Calculated properties

Q: What does transition-state theory on optB88-vdW//r2SCAN+rVV10 (no better than guessing on published processes) give for the initial uptake of tricarbonyl(trimethylenemethane)ruthenium with no inhibitor on Ru(0001) with H at 1 ML in the fcc hollows compared to a-SiO$_{2}$ with 4.1 surface OH per nm² (precursor at 10 Pa) (remark: r2SCAN+rVV10 missed its lab check on sticking probabilities; first steps on ideal surfaces, not a film's selectivity; one patch of a glass that a learned potential made; the limits are for a further step that takes 1 s or no time; the reference surface relaxed to a lower form; the slab has a lower form; this approach missed its lab check on selectivity)?
A: The lower limit of log10 of the uptake rate on H-precovered Ru divided by that on SiO$_{2}$ at 250 °C is -11.5, the lower limit of log10 of the uptake rate on H-precovered Ru divided by that on SiO$_{2}$ at 350 °C is -11.6, the upper bound on log10 of the H/Ru-to-SiO$_{2}$ uptake rate ratio (250 °C) is -6.5 and the upper bound on log10 of the H/Ru-to-SiO$_{2}$ uptake rate ratio (350 °C) is -3.3.

Q: What does r2SCAN+rVV10 give for the reaction MoO2Cl2 → MoO2Cl* + Cl* at a full inhibitor layer of methanethiol (bound by MeSH → CH3S* + ½ H2; 6.2 per nm²) on bare TiN(100) (1.78 nm² cell) (remark: other bonds change too)?
A: The reacting Mo···Cl separation at the transition state is 3.49 Å and the reacting Cl···Ti separation at the transition state is 2.87 Å.

Task: estimate the transition-state theory on optB88-vdW//r2SCAN+rVV10 result for the reaction Ru(tmm)(CO)3 → Ru(tmm)(CO)2* + CO (Ru(tmm)(CO)3 = tricarbonyl(trimethylenemethane)ruthenium) at a full inhibitor layer of octylphosphonic acid (bound by OctPO3H2 + OH* → PC8H18O3* + H2O; 4.1 per nm²), less one molecule per cell, on a-SiO$_{2}$ (4.1 OH/nm²) (1.45 nm² cell, gas at 10 Pa) (remark: not checked against measurements; a higher saddle may lie on the way; from a constrained structure, not a true saddle; one patch of a glass that a learned potential made; the reference layer relaxed to a lower form; the separated products may be too high; the slab has a lower form; with estimated vibrations).
Answer: log10 of the net turnover frequency in s⁻¹ at 150 °C, neglecting competing reactions -22.4, log10 of the net turnover frequency in s⁻¹ at 250 °C, neglecting competing reactions -18.5 and log10 of the net turnover frequency in s⁻¹ at 350 °C, neglecting competing reactions -15.8

Q: What does r2SCAN+rVV10 give for the reaction MoO2Cl2 → MoO2Cl* + Cl* at a full inhibitor layer of aniline (bound by aniline → C6H6N* + ½ H2; 2.7 per nm²), less one molecule per cell, on bare W(110) surface (1.48 nm² cell)?
A: The reacting Mo···Cl separation at the transition state is 3.34 Å, the reacting Mo···W separation at the transition state is 2.84 Å and the reacting Cl···W separation at the transition state is 2.62 Å.

Task: estimate the optB88-vdW//r2SCAN+rVV10 result for the reaction MoOCl(μ-O)* + H2 → MoHCl(OH)(μ-O)* on Si(100)-(2×1), with one H on each dimer atom, carrying the product of Si-H* + MoO2Cl2 → Si-MoO2Cl* + HCl (with one of its O inserted into a bond of the surface) (1.18 nm² cell) (remark: not checked against measurements; a barrierless path may exist; a spin crossing wasn't calculated; its electronic state is in doubt; the path was followed in a higher electronic state; the precursor's own reaction is doubtful).
Answer: surface reaction barrier starting from the adsorbed state 1.23 eV and largest on-path barrier, referenced to a local minimum along the path 1.88 eV

Task: estimate the transition-state theory on rev-vdW-DF2//r2SCAN+rVV10 result for MoCl5 adsorbed on a full inhibitor layer of iodoethane (bound by EtI → C2H5* + I*; 2.6 per nm²), less one molecule per cell, on bare Mo(110) surface (1.54 nm² cell, gas at 10 Pa) (remark: not checked against measurements; the inhibitors move aside, over an unknown barrier; with estimated vibrations).
Answer: log10 of the equilibrium site occupancy (fraction of sites) by the intact molecule at 400 °C, neglecting reactions 0.0

Q: What does rev-vdW-DF2//r2SCAN+rVV10 give for the reaction O-H* + Hf(NMe2)4 → O-Hf(NMe2)3* + HNMe2 (Hf(NMe2)4 = tetrakis(dimethylamido)hafnium) at a full inhibitor layer of (dimethylamino)trimethylsilane (bound by SiMe3(NMe2) + H* → SiC3H9* + C2H7N; 2.8 per nm²) on (0001) facet of wurtzite-type ZnO bearing 5.6 bridging hydroxyl (OH) groups per square nanometer (1.44 nm² cell) (remark: not checked against measurements; the polar slab has an unscreened field)?
A: The apparent barrier (transition state vs. separated reactants) is 2.82 eV, the surface reaction barrier starting from the adsorbed state is 3.32 eV, the change in transition-state energy on inhibition, inhibited minus uninhibited, most favourable site on each surface is 5.32 eV, the ΔE$_{r}$ for forming the adsorbed products from the non-interacting reactants is 2.07 eV and the reaction energy from the separated reactants to the separated products is 1.21 eV.

Task: estimate the transition-state theory on r2SCAN+rVV10 result for bis(ethylcyclopentadienyl)ruthenium adsorbed on a full inhibitor layer of octylphosphonic acid (bound by OctPO3H2 → PC8H18O3* + ½ H2; 5.7 per nm²), less one molecule per cell, on bare Ru(0001) surface (1.57 nm² cell) (remark: not checked against measurements; the reference layer relaxed to a lower form; with estimated vibrations).
Answer: log10 k$_{des}$ (k$_{des}$ in s⁻¹) for desorption of the intact molecule at 150 °C 12.2

Task: estimate the transition-state theory on r2SCAN+rVV10 result for the reaction [C2H3O2]* + HfCpCl3 → Cl* + [C2H3O2]Hf(C5H5)Cl2* (HfCpCl3 = trichloro(cyclopentadienyl)hafnium) at a full inhibitor layer of acetic acid (bound by AcOH → C2H3O2* + ½ H2; 6.7 per nm²) on bare Cu(111) surface (1.48 nm² cell, gas at 10 Pa) (remark: not checked against measurements; with estimated vibrations).
Answer: activation energy of the reaction from the adsorbed state, from the local Arrhenius slope at 250 °C 0.64 eV, log10(ν / s⁻¹) of the reaction out of the adsorbed state at 250 °C 12.7, log10 of the forward rate constant from the adsorbed state (s⁻¹) at 250 °C 6.5, log10 of the back-reaction rate constant in s⁻¹ at 250 °C 0.2 and log10 of forward reaction events per site per second at 250 °C, disregarding the reverse reaction -4.0

Q: What does transition-state theory on rev-vdW-DF2//r2SCAN+rVV10 give for MoO2Cl2 adsorbed on a full inhibitor layer of butylphosphonic acid (bound by BuPO3H2 → PC4H10O3* + H*; 2.8 per nm²) on wurtzite CoO(0001) with 5.7 bridging OH per nm² (a model of cobalt's native oxide) (1.40 nm² cell, gas at 10 Pa) (remark: not checked against measurements; this method nearly closes the oxide's gap; with estimated vibrations)?
A: The log10 of the equilibrium site occupancy (fraction of sites) by the intact molecule at 400 °C, neglecting reactions is -8.0.

Task: estimate the transition-state theory on ωB97M-V//r2SCAN+rVV10 result for the reaction O-H* + HfCl4 → O-HfCl3* + HCl at a full inhibitor layer of trimethoxy(propyl)silane (bound by Si(nPr)(OMe)3 + H* → SiC5H13O2* + CH4O; 2.0 per nm²) on amorphous TiO2 with 4.1 OH per nm² (1.46 nm² cell, gas at 10 Pa) (remark: not checked against measurements; from a constrained structure, not a true saddle; one patch of a glass that a learned potential made; the rate leaves out the wait in a deeper state, so may be far too fast; the top may be a constrained point on the way into the layer; with estimated vibrations).
Answer: log10 of the net turnover frequency in s⁻¹ at 350 °C, neglecting competing reactions 4.0

Task: estimate the transition-state theory on r2SCAN+rVV10 result for the reaction HfCl4 → HfCl3* + Cl* at a full inhibitor layer of pyridine (bound by pyridine → pyridine*; 1.9 per nm²) on disordered RuO$_{2}$ layer on Ru(0001), with 3.8 OH per nm² (a model of ruthenium's native oxide) (1.57 nm² cell, gas at 10 Pa) (remark: not checked against measurements; an upper limit; one patch of a glass that a learned potential made; the reference layer relaxed to a lower form; with estimated vibrations).
Answer: log10 of the reaction probability at 250 °C 0.0

Task: estimate the transition-state theory on ωB97M-V//r2SCAN+rVV10 result for the reaction Ru(cymene)(chd·H)* + H2 → Ru(chd·H)(H2)* + cymene (with the co-reactant's H-H bond parted) on amorphous Si3N4 with 4.3 NH2 and 4.3 NH per nm², carrying the product of N-H* + Ru(cymene)(chd) → N-Ru(cymene)(chd·H)* (1.16 nm² cell, gas at 10 Pa) (remark: not checked against measurements; its edge-sharing tetrahedra may be unusually reactive; one patch of a glass that a learned potential made; the reference surface relaxed to a lower form; the slab has a lower form; the surface rearranged as it relaxed; with estimated vibrations).
Answer: log10 k in s⁻¹ for the product desorption step at 250 °C 12.7

Task: estimate the transition-state theory on HSE06-D3(BJ)//r2SCAN+rVV10 result for the reaction [C4H10O3Si]H* + Hf(NMe2)4 → [C4H10O3Si]Hf(NMe2)3* + HNMe2 (Hf(NMe2)4 = tetrakis(dimethylamido)hafnium) at a full inhibitor layer of butyltrihydroxysilane (bound by Si(nBu)(OH)3 + OH* → SiC4H11O3* + H2O; 4.2 per nm²) on amorphous HfO2 with 6.7 OH per nm² (1.19 nm² cell, gas at 10 Pa) (remark: not checked against measurements; one patch of a glass that a learned potential made; the reference layer relaxed to a lower form; with estimated vibrations).
Answer: activation energy of the reaction from the adsorbed state, from the local Arrhenius slope at 250 °C 0.37 eV, log10 of the forward rate constant from the adsorbed state (s⁻¹) at 250 °C 5.8, log10 of the back-reaction rate constant in s⁻¹ at 250 °C 6.3 and log10 of the reaction probability at 250 °C -7.3

Q: What does r2SCAN+rVV10 give for the reaction [C5H7O2]* + HfCl4 → Cl* + [C5H7O2]HfCl3* at a full inhibitor layer of acetylacetone (enol) (bound by Hacac + OH* → C5H7O2* + H2O; 2.8 per nm²), less one molecule per cell, on Cu$_{2}$O(100) with 5.6 bridging OH/nm² (model of native copper oxide) (1.43 nm² cell) (remark: not checked against measurements; in the adsorbed product the ligand only bridges to the surface)?
A: The ΔE$_{r}$ for forming the adsorbed products from the non-interacting reactants is -1.73 eV.

Task: estimate the transition-state theory on r2SCAN+rVV10 result for tricarbonyl(trimethylenemethane)ruthenium adsorbed on a full inhibitor layer of butanethiol (bound by BuSH → C4H9S* + H*; 4.4 per nm²) on clean NiSi(010) (Pnma setting, b the shortest axis) (1.13 nm² cell, gas at 10 Pa) (remark: not checked against measurements; the slab has a lower form; with estimated vibrations).
Answer: log10 of the equilibrium site occupancy (fraction of sites) by the intact molecule at 250 °C, neglecting reactions -8.8

Q: What does r2SCAN+rVV10 give for the reaction Ru(chd)(CO)3 → Ru(chd)(CO)2* + CO (Ru(chd)(CO)3 = tricarbonyl(1,3-cyclohexadiene)ruthenium) on amorphous WO$_{3}$ with an OH density of 4.1 nm⁻², as a model of native W oxide (1.46 nm² cell) (remark: this method missed its lab check on barriers; a lower path may exist; one patch of a glass that a learned potential made)?
A: The surface reaction barrier starting from the adsorbed state is 1.76 eV and the apparent barrier (transition state vs. separated reactants) is 0.96 eV.

Q: What does transition-state theory on HSE06-D3(BJ)//r2SCAN+rVV10 give for H2 adsorbed on amorphous Al2O3 with 7.2 OH per nm², carrying the product of O-H* + MoCp2H2 → O-MoH2(C5H5)* + CpH (1.11 nm² cell, gas at 10 Pa) (remark: not checked against measurements; one patch of a glass that a learned potential made; the slab has a lower form)?
A: The log10 of the equilibrium site occupancy (fraction of sites) by the intact molecule at 250 °C, neglecting reactions is -7.3.

Q: What does transition-state theory on r2SCAN+rVV10 give for the reaction C5H13O2Si* + H2O → C5H14O2Si + OH* at a full inhibitor layer of trimethoxy(propyl)silane (bound by Si(nPr)(OMe)3 → SiC5H13O2* + CH3O*; 1.3 per nm²) on pristine C54-TiSi$_{2}$(001) (1.57 nm² cell, gas at 10 Pa) (remark: this method missed its lab check on layers' densities and losses; the slab has a lower form)?
A: The log10 k in s⁻¹ for the product desorption step at 250 °C is 7.2 and the log10 of the reaction probability at 250 °C is -1.5.

Task: estimate the HSE06-D3(BJ)//r2SCAN+rVV10 result for the reaction Ge-H* + Ru(tmm)(CO)3 → Ge-Ru(CO)3(tmm·H)* (Ru(tmm)(CO)3 = tricarbonyl(trimethylenemethane)ruthenium) on H-passivated Ge(100)-2×1 with each dimer atom bonded to one H (1.28 nm² cell) (remark: r2SCAN+rVV10 missed its lab check on barriers).
Answer: surface reaction barrier starting from the adsorbed state 1.60 eV and apparent barrier (transition state vs. separated reactants) 1.06 eV

Task: estimate the transition-state theory on optB88-vdW//r2SCAN+rVV10 result for MoCl5 adsorbed on a full inhibitor layer of aniline (bound by aniline → C6H6N* + H*; 3.6 per nm²) on clean CoSi$_{2}$(111) terminated by a Si-Co-Si trilayer (1.10 nm² cell) (remark: not checked against measurements; the adsorbed precursor is ionized, so this holds only at about one per cell; with estimated vibrations).
Answer: Arrhenius E$_{a}$ for molecular desorption at 400 °C 1.10 eV, log10 k$_{des}$ (k$_{des}$ in s⁻¹) for desorption of the intact molecule at 250 °C 6.2, log10 k$_{des}$ (k$_{des}$ in s⁻¹) for desorption of the intact molecule at 400 °C 8.6 and log10 k$_{des}$ (k$_{des}$ in s⁻¹) for desorption of the intact molecule at 550 °C 10.1